Calculated properties

crystal  case  theory  remark  result
H_i near the Al2O3/InP(001) interface with In termination  9.1 Å into the InP from interface 1, the upper cation-terminated (001) face of InP against Al2O3, bonded to 1 P at charge +1, bonded to 1 In at charge -1  HISS  one site in one model; one charge is only metastable; the same calculation in HSE06 missed its lab check  defect transition level (+1/0) above EV of InP 1.83 eV
P vacancy near the HfO2/In-terminated InP(001) interface  4.9 Å into the InP from interface 2, the lower cation-terminated (001) face of InP against HfO2, at a site bonded to 4 In  HSE06  one site in one model; one charge is only metastable; this method missed its lab check  defect transition level (-1/-2) above EV of InP 1.66 eV; thermodynamic transition level (-1/-2), energy below the conduction band edge of InP -0.34 eV; thermodynamic transition level ε(-1/-2) relative to the valence band maximum of amorphous HfO2 3.18 eV; trap depth below the conduction band of amorphous HfO2, -1/-2 transition 2.37 eV